Hf6N5 in C2/m
functional: DFT-r2SCAN
adsorption energy of H by r2SCAN: -0.43 eV
adsorption energy of Cl by r2SCAN: -2.54 eV
adsorption energy of H less that of Cl by r2SCAN: 2.11 eV